First-principles data

crystal & symmetry & functional & formation energy [eV per atom] \\
\hline
K2OsO2Br3Cl & Fmm2, No. 42 & MACE-MPA-0+D3(BJ) (machine-learned potential) & -1.4 \\
half-Heusler TiIrAs & - & DFT-LDA & -0.8 \\